Computed values

HSE06@PBE predicts that HZO (HfZrO4) in I-4m2 (superlattice with a 1 + 1 repeat) has a calculated energy gap of 6.02 eV.
PBEsol gives PtK2C2 in P-3m1 a mean atomic volume of 23.4 A^3/atom.
Stillinger-Weber (force field) predicts that ZnCdSSe in R3m has a mean atomic volume of 23.6 A^3/atom.
HSE06 predicts that a 2D sheet of BiSbSeTe2 (bilayer, one layer rotated by 180°, Te directly above Sb) (remark: doubtful) has an electron affinity (EA) of 4.24 eV.